Computed values

At the the RPA on the rivals' mixture (on r²SCAN's orbitals) level, Sc4AsS3 (space group I4/mmm) shows an energy relative to the competing phase assemblage in the random-phase approximation of 11 meV per atom.